First-principles data

compound	symmetry	system	method	remark	result
Ga2PbO4	Cc	(001) biaxial strain, ε = -0.75%	LDA	doubtful	hole effective mass m_h* harmonically averaged over directions 2.102 m_e
SnZrBa2O6	P4/mmm	-	PBEsol	doubtful	hole effective mass m_h* harmonically averaged over directions 1.324 m_e
MgSnS2	P4/nmm	at 6 GPa	LDA	doubtful: the gap is so narrow that the bands may be inverted	hole effective mass m_h* harmonically averaged over directions 0.644 m_e
ReY3O8	Cmcm	-	PBE	-	hole effective mass m_h* harmonically averaged over directions 2.345 m_e
Mo4Se7Te	Cm	uniaxial [001] strain of +1%	GFN1-xTB (tight binding)	-	hole effective mass m_h* harmonically averaged over directions 2.361 m_e
PtRbCsI6	F-43m	-	AM05	doubtful	hole effective mass m_h* harmonically averaged over directions 0.871 m_e
Al3Ga5Se6S2	P3m1	(0001) biaxial strain, ε = +2%	PBE+D3(BJ)	-	hole effective mass m_h* harmonically averaged over directions 0.285 m_e; elastic strain energy 6.179 meV atom⁻¹; direction-averaged in-plane stress σ_ip (positive for tension) 2.169 GPa
NbVLi2O6	Fm-3m	-	PBEsol	doubtful	hole effective mass m_h* harmonically averaged over directions 1.589 m_e
AlScYN3	Cmmm	-	PBEsol	doubtful: the gap is so narrow that the bands may be inverted	hole effective mass m_h* harmonically averaged over directions 0.358 m_e
Pb5SSe4	Immm	uniaxial [001] strain of +2.4%	mBJ	-	hole effective mass m_h* harmonically averaged over directions 0.171 m_e
SnBaTe2	R-3m	-	GLLB-SC	doubtful	hole effective mass m_h* harmonically averaged over directions 0.379 m_e
AlGaO3	R3m	(0001) biaxial strain, ε = +2%	PBEsol	-	hole effective mass m_h* harmonically averaged over directions 0.711 m_e; elastic strain energy 11.19 meV atom⁻¹; direction-averaged in-plane stress σ_ip (positive for tension) 9.175 GPa
CuRbH2O2	C2	-	PBE+U+D3(BJ)	doubtful	hole effective mass m_h* harmonically averaged over directions 3.140 m_e
GaScYN3	P3m1	-	PBE	-	hole effective mass m_h* harmonically averaged over directions 0.662 m_e
Li2NbBiO6	R-3	-	PBE	-	hole effective mass m_h* harmonically averaged over directions 2.224 m_e
TiAl2PbO6	I-42m	external pressure of 5 GPa	AM05	doubtful	hole effective mass m_h* harmonically averaged over directions 0.804 m_e